DFT results

Task: estimate the BEEF-vdW result for 1T-NbSe2 (P-3m1) (+3.6% shear strain between [11-20] and [0001]).
Answer: min. optical phonon freq. at Γ (imag. as negative) 140.7 cm⁻¹